Computed values

In7AgY8O24 (P-1, no. 2), (2 1 0) face
functional: DFT (r2SCAN)
E_surf: 1.22 J/m^2

AlLiC (R-3m, no. 166), (0001) face
functional: r2SCAN+rVV10
E_surf: 0.63 J/m^2

ScBaSi (P4/nmm, no. 129), (0 0 1) face
functional: r2SCAN+rVV10
E_surf: 0.44 J/m^2

Zn23SiS24 (Cm, no. 8), (1 1 0) face
functional: DFT (r2SCAN)
E_surf: 0.57 J/m^2

RuPtAs (Fm-3m), (311) surface
functional: r2SCAN+rVV10
E_surf: 1.90 J/m^2

Au2Ti2N (P-3m1, no. 164), (0001) face
functional: DFT (r2SCAN)
E_surf: 0.98 J/m^2

WIn34N36 (P3, no. 143), (0001) face
functional: DFT (r2SCAN)
remark: may be polar
E_surf: 1.84 J/m^2

K7Nb8O24 (Pm-3m), (211) surface
functional: DFT (r2SCAN)
E_surf: 0.89 J/m^2

Cu3Se2 (P-421m, no. 113), (1 0 2) face
functional: DFT (r2SCAN)
E_surf: 0.42 J/m^2

Al6MgSiAs8 (Pmn21, no. 31), (1 0 0) face
functional: DFT (r2SCAN)
E_surf: 0.73 J/m^2

LuMg2SbO6 (R-3), (2-1-16) surface
functional: DFT (r2SCAN)
E_surf: 1.34 J/m^2

Hf2RePt (Fm-3m), (211) surface
functional: DFT (r2SCAN)
E_surf: 2.36 J/m^2

NaBiS2 (C2/c), (22-1) surface
functional: DFT (r2SCAN)
E_surf: 0.30 J/m^2

MoNaAs2 (P-6m2, no. 187), (0001) face
functional: r2SCAN+rVV10
E_surf: 0.74 J/m^2

NiK2TeO6 (P-3m1, no. 164), (10-10) face, spin-paired calculation
functional: r2SCAN+U
E_surf: 0.22 J/m^2

GaHg2CuS4 (I-4, no. 82), (1 0 1) face
functional: DFT (r2SCAN)
E_surf: 0.46 J/m^2

BaLaAlO4 (P212121), (010) surface
functional: DFT (r2SCAN)
E_surf: 1.10 J/m^2

Cd3HgTe2Se2 (Pmn21, no. 31), (1 1 0) face
functional: r2SCAN+rVV10
E_surf: 0.33 J/m^2

PtRh6Mg4As6 (Im-3m, no. 229), (1 1 0) face
functional: DFT (r2SCAN)
E_surf: 1.34 J/m^2

lanthanum dysprosium oxide (LaDyO3) (Pnma, no. 62), (1 2 1) face
functional: DFT (r2SCAN)
E_surf: 1.14 J/m^2

GeSeF2 (Pna21, no. 33), (0 0 1) face
functional: DFT (r2SCAN)
remark: may be polar
E_surf: 0.16 J/m^2

Zr9C6As4 (R-3m, no. 166), (01-12) face
functional: DFT (r2SCAN)
E_surf: 1.49 J/m^2

Cs2CaHgF6 (Fm-3m), (110) surface
functional: r2SCAN+rVV10
E_surf: 0.61 J/m^2

Co3Nb2Ge (P63/mmc, no. 194), (11-23) face
functional: DFT (r2SCAN)
E_surf: 2.55 J/m^2

GaKSe2 (I-4m2, no. 119), (1 1 2) face
functional: r2SCAN+rVV10
E_surf: 0.49 J/m^2

Y5TaWO12 (P-1), (-121) surface
functional: DFT (r2SCAN)
E_surf: 1.16 J/m^2

KAs (P212121, no. 19), (1 0 1) face
functional: r2SCAN+rVV10
E_surf: 0.30 J/m^2

Ir3Ge7 (Im-3m, no. 229), (1 1 0) face
functional: DFT (r2SCAN)
E_surf: 1.16 J/m^2

Sr2IrTaO6 (P21/c), (112) surface
functional: DFT (r2SCAN)
E_surf: 1.62 J/m^2

rutile germanium dioxide (P42/mnm, no. 136), (1 0 0) face
functional: DFT (r2SCAN)
E_surf: 1.19 J/m^2

Bi6Au11ReSb12Te6 (P3, no. 143), (0001) face
functional: DFT (r2SCAN)
E_surf: 0.39 J/m^2

Co3Ta (P63/mmc, no. 194), (20-21) face
functional: DFT (r2SCAN)
E_surf: 2.83 J/m^2